Simulation summary

α-ZrI2 / r²SCAN+rVV10 / electron effective mass: 1.10 electron masses